Simulation summary

With r²SCAN+U, we obtain for Hg2GeO4 (I41/a) a total magnetic moment per atom of 0.0 μ_B/atom. With r2SCAN, we obtain for NaMgMnH6 (F-43m, cubic) a density ρ of 2.32 g/cc and a cohesive energy of 2.34 eV atom⁻¹. With r2SCAN, we obtain for Fe2Si2O7 (C2/m) a total magnetic moment per atom of 0.0 μ_B/atom. Calculations on Cs2FeF6 (I4/mmm, tetragonal) with r2SCAN yield a density ρ of 4.03 g/cc, a ΔE vs. competing phases of -35 meV per atom and a cohesive energy of 3.98 eV atom⁻¹.